Simulation summary

Within PET-OMAD-S (machine-learned potential), Mo5Nb3 in P4/mmm is found to have a shear modulus (Hill average) of 76.48 GPa, a Young's modulus (Hill average) of 205.4 GPa, an elastic constant C11 of 366.8 GPa, an elastic constant C12 of 144.9 GPa, an elastic constant C13 of 145.5 GPa and an elastic constant C33 of 358.9 GPa.
Within DFT (LDA), Ga4PAsSb2 in Amm2 is found to have a shear modulus (Hill average) of 38.49 GPa, a Young's modulus (Hill average) of 96.50 GPa, a Poisson's ratio (Hill average) of 0.254, a Vickers hardness (empirical estimate) of 5.811 GPa, a longitudinal speed of sound in a polycrystal of 4.656 km/s and a transverse speed of sound in a polycrystal of 2.674 km/s.
Within PET-MAD-S 1.6 (machine-learned potential), Y2PdCuAl4 in Amm2 is found to have a shear modulus (Hill average) of 49.64 GPa, a Young's modulus (Hill average) of 124.3 GPa, a Poisson's ratio (Hill average) of 0.252, a longitudinal speed of sound in a polycrystal of 5.422 km/s, a transverse speed of sound in a polycrystal of 3.120 km/s and an elastic Debye temperature of 389.7 K.
Within MACE-MPA-0 (machine-learned potential), La2BiSb2 in Immm is found to have a shear modulus (Hill average) of 24.45 GPa, a Young's modulus (Hill average) of 62.57 GPa, a Poisson's ratio (Hill average) of 0.280, a longitudinal speed of sound in a polycrystal of 3.268 km/s, a transverse speed of sound in a polycrystal of 1.808 km/s and an elastic Debye temperature of 188.1 K.
Within DFT-PBEsol, Ge6Se5Te in C2/m is found to have a shear modulus (Hill average) of 46.60 GPa, a Young's modulus (Hill average) of 112.5 GPa, a Poisson's ratio (Hill average) of 0.207, a longitudinal speed of sound in a polycrystal of 4.595 km/s, a transverse speed of sound in a polycrystal of 2.793 km/s and an elastic Debye temperature of 326.9 K.
Within PET-OMAD-S (machine-learned potential), ScIrZn2 in I4/mmm is found to have a shear modulus (Hill average) of 61.63 GPa, a Young's modulus (Hill average) of 161.6 GPa, an elastic constant C11 of 201.4 GPa, an elastic constant C12 of 129.2 GPa, an elastic constant C13 of 112.4 GPa and an elastic constant C33 of 176.7 GPa.
Pb5SSeTe3 in R3m was studied in PET-MAD-S 1.6 (machine-learned potential), where its shear modulus (Hill average) equals 22.57 GPa, its Young's modulus (Hill average) equals 57.71 GPa, its Poisson's ratio (Hill average) equals 0.278, its longitudinal speed of sound in a polycrystal equals 3.054 km/s, its transverse speed of sound in a polycrystal equals 1.693 km/s and its elastic Debye temperature equals 176.4 K.
KB2NbO6 in R-3 was studied in DFT-PBEsol, where its shear modulus (Hill average) equals 32.52 GPa, its Young's modulus (Hill average) equals 80.61 GPa, its elastic constant C11 equals 193.0 GPa, its elastic constant C12 equals 18.29 GPa and its elastic constant C13 equals 30.28 GPa.
Within DFT-PBEsol, K3Na3O2S in Cm is found to have a shear modulus (Hill average) of 10.11 GPa, a Young's modulus (Hill average) of 26.15 GPa, a highest zone-centre vibration of the computed cell of 353.9 cm⁻¹, an energy of mixing from K6O2S and Na6O2S in the P-31m structure of -6.465 meV/atom, a Poisson's ratio (Hill average) of 0.294 and a longitudinal speed of sound in a polycrystal of 4.245 km/s.
Co2AgAl in P3m1 was studied in SevenNet-l3i5 (machine-learned potential), where its shear modulus (Hill average) equals 38.56 GPa, its Young's modulus (Hill average) equals 108.0 GPa, its elastic constant C11 equals 214.4 GPa, its elastic constant C12 equals 143.3 GPa, its elastic constant C13 equals 157.9 GPa and its elastic constant C33 equals 298.5 GPa.
CaSiTeO6 in P-6c2 was studied in DFT-PBEsol, where its shear modulus (Hill average) equals 57.66 GPa, its Young's modulus (Hill average) equals 149.6 GPa, its elastic constant C11 equals 289.8 GPa, its elastic constant C12 equals 124.8 GPa and its elastic constant C13 equals 49.10 GPa.
Within MACE-MPA-0 (machine-learned potential), Mn5Ni in P-62m is found to have a shear modulus (Hill average) of 66.26 GPa, a Young's modulus (Hill average) of 169.4 GPa, an elastic constant C11 of 248.3 GPa, an elastic constant C12 of 110.0 GPa, an elastic constant C13 of 35.87 GPa and an elastic constant C33 of 286.4 GPa.
Ba2Au3 in R-3m was studied in MACE-MPA-0 (machine-learned potential), where its shear modulus (Hill average) equals 13.10 GPa, its Young's modulus (Hill average) equals 34.53 GPa, its elastic constant C11 equals 56.91 GPa, its elastic constant C12 equals 35.68 GPa, its elastic constant C13 equals 19.31 GPa and its elastic constant C33 equals 37.01 GPa.
HfZrRh2As2 in P-4m2 was studied in PET-OMat-S (machine-learned potential), where its shear modulus (Hill average) equals 53.04 GPa, its Young's modulus (Hill average) equals 141.2 GPa, its elastic constant C11 equals 219.0 GPa, its elastic constant C12 equals 86.85 GPa, its elastic constant C13 equals 113.5 GPa and its elastic constant C33 equals 191.6 GPa.
Within DFT-PBEsol, Rb2PN5 in Fmmm is found to have a shear modulus (Hill average) of 9.22 GPa, a Young's modulus (Hill average) of 23.89 GPa, a highest zone-centre vibration of the computed cell of 2071 cm⁻¹, an energy of mixing from RbN3 and RbP3 in the I4/mcm structure of 114.0 meV/atom, a Poisson's ratio (Hill average) of 0.296 and a longitudinal speed of sound in a polycrystal of 3.323 km/s.
Within PET-OMAD-S (machine-learned potential), InGa3As2Sb2 in Pm is found to have a shear modulus (Hill average) of 27.19 GPa, a Young's modulus (Hill average) of 69.63 GPa, a Poisson's ratio (Hill average) of 0.281, a Vickers hardness (empirical estimate) of 4.105 GPa, a longitudinal speed of sound in a polycrystal of 4.013 km/s and a transverse speed of sound in a polycrystal of 2.216 km/s.